- substitutional Cl on the O site in amorphous In-Zn-O (In:Zn = 1:2), averaged over sites: DD-PBE0 (remark: a learned potential made the glass; not checked against measurements; the sites that gave a value needn't be typical) reaction energy for filling the oxygen vacancy with ½Cl2 (charge state +2 → +1, Fermi level at the CBM, negative if favorable) -2.31 eV
- substitutional Cl on the O site in amorphous Ga-Zn-O (Ga:Zn = 1:5), on a fourfold-coordinated O site with Zn neighbors at 1.82, 2.05, 2.12 and 2.18 Å in the defect-free host: DD-PBE0 (remark: a learned potential made the glass; not checked against measurements; one site in one model; includes a lasting rearrangement of the glass) reaction energy for filling the oxygen vacancy with ½Cl2 (charge state 0 → +1, Fermi level at the CBM, negative if favorable) -2.43 eV, reaction energy for filling the oxygen vacancy with ½Cl2 (charge state +2 → +1, Fermi level at the CBM, negative if favorable) -3.79 eV
- one Cl atom replacing one O atom in amorphous In-Ga-Zn oxide (In:Ga:Zn atomic ratio 3:1:1), threefold O site in the pristine host, with Ga at 1.83 Å and In at 2.07 and 2.20 Å: DFT-HSE06 (remark: a learned potential made the glass; not checked against measurements; one site in one model; includes a lasting rearrangement of the glass) reaction energy for filling the oxygen vacancy with ½Cl2 (charge state 0 → +1, Fermi level at the CBM, negative if favorable) -2.13 eV, reaction energy for filling the oxygen vacancy with ½Cl2 (charge state +2 → +1, Fermi level at the CBM, negative if favorable) -2.27 eV
- substitutional F on the O site in amorphous Ga-Zn-O (Ga:Zn = 2:1), mean over 6 substitution sites with 3 Ga nearest neighbours of the replaced O: DFT-HSE06 (remark: a learned potential made the glass; not checked against measurements) reaction energy for filling the oxygen vacancy with ½F2 (charge state 0 → +1, Fermi level at the CBM, negative if favorable) -3.90 eV, reaction energy for filling the oxygen vacancy with ½F2 (charge state +2 → +1, Fermi level at the CBM, negative if favorable) -4.88 eV